## BiInSe₃, freestanding sheet
PBE+D4 results
remark: without LO-TO splitting
highest Γ-point phonon frequency: 198 cm⁻¹

## K₈SeO₃ (space group Pm-3m, cubic)
PBE+D3(BJ) results
remark: without LO-TO splitting
highest Γ-point phonon frequency: 243 cm⁻¹

## fluorite-type Al2Cu (space group Fm-3m)
EAM (force field) results
remark: without LO-TO splitting
highest Γ-point phonon frequency: 322 cm⁻¹

## Na₂PtO₂ (space group Immm, orthorhombic), uniaxially strained by +1.5% along [001]
PBE results
remark: without LO-TO splitting
highest Γ-point phonon frequency: 524 cm⁻¹

## NbSe2, sheet
PBEsol results
remark: without LO-TO splitting
highest Γ-point phonon frequency: 295 cm⁻¹

## AuIn (space group P4/mmm), +2% uniaxial strain along [001]
MACE-MPA-0 (machine-learned potential) results
remark: without LO-TO splitting
highest Γ-point phonon frequency: 82 cm⁻¹

## Mg2MoAs2F (space group P-6m2)
PET-MAD-S 1.6 (machine-learned potential) results
remark: without LO-TO splitting
highest Γ-point phonon frequency: 607 cm⁻¹

## Ca₃ZrTi₂O₉ (space group P4/mmm, tetragonal)
rigid-ion Morse (force field) results
remark: without LO-TO splitting
highest Γ-point phonon frequency: 1118 cm⁻¹

## hexagonal nickel(II) telluride, uniaxially strained by -1% along [0001]
PET-OMat-S (machine-learned potential) results
remark: without LO-TO splitting
highest Γ-point phonon frequency: 202 cm⁻¹

## Cu₄ICl₃ (space group P-43m, cubic), under biaxial strain of -1% in the (111) plane
MACE-MPA-0 (machine-learned potential) results
remark: without LO-TO splitting
highest Γ-point phonon frequency: 200 cm⁻¹

## rock salt strontium sulphide (space group Fm-3m, cubic)
PBE+D3 results
remark: without LO-TO splitting
highest Γ-point phonon frequency: 180 cm⁻¹
lab value: zone-centre TO phonon 185 cm⁻¹

## Al₃P₂As (space group Cc, monoclinic)
GFN1-xTB (tight binding) results
remark: without LO-TO splitting
highest Γ-point phonon frequency: 402 cm⁻¹

## K₂SbNbO₆ (space group Fm-3m, cubic)
MACE-MPA-0 (machine-learned potential) results
remark: without LO-TO splitting
highest Γ-point phonon frequency: 800 cm⁻¹

## CdZnSSe (space group P3m1), +3.6% uniaxial strain along [0001], other dimensions held
PBEsol results
remark: without LO-TO splitting
highest Γ-point phonon frequency: 257 cm⁻¹

## orthorhombic ruthenium diboride, under biaxial strain of +1.6% in the (001) plane
PBEsol results
remark: without LO-TO splitting
highest Γ-point phonon frequency: 778 cm⁻¹

## GeSi₇ (space group Cmm2, orthorhombic)
PET-OMAD-S (machine-learned potential) results
remark: without LO-TO splitting
highest Γ-point phonon frequency: 505 cm⁻¹

## InAl₂P₂Sb (space group P3m1, trigonal), with the lattice vectors of InAl₂P₂As
PBE results
remark: without LO-TO splitting
highest Γ-point phonon frequency: 455 cm⁻¹

## TiMoN₂ (space group P-6m2, hexagonal)
PET-OMat-S (machine-learned potential) results
remark: without LO-TO splitting
highest Γ-point phonon frequency: 628 cm⁻¹

## CuPt-ordered InGaAs₂ (space group R3m, rhombohedral)
PBE results
remark: without LO-TO splitting
highest Γ-point phonon frequency: 234 cm⁻¹

## SnGeSi₄ (space group Imm2, orthorhombic)
GFN1-xTB (tight binding) results
remark: without LO-TO splitting
highest Γ-point phonon frequency: 459 cm⁻¹

## GeSi₂ (space group Imm2, orthorhombic), external pressure of 2 GPa
Tersoff (force field) results
remark: without LO-TO splitting
highest Γ-point phonon frequency: 530 cm⁻¹

## spinel MgRh₂O₄ (space group Fd-3m, cubic)
PBE results
remark: without LO-TO splitting
highest Γ-point phonon frequency: 591 cm⁻¹

## ZrCo₆Si₆ (space group P6/mmm, hexagonal)
GFN1-xTB (tight binding) results
remark: without LO-TO splitting
highest Γ-point phonon frequency: 548 cm⁻¹

## Al4As3Sb (space group R3m)
PBE results
remark: without LO-TO splitting
highest Γ-point phonon frequency: 366 cm⁻¹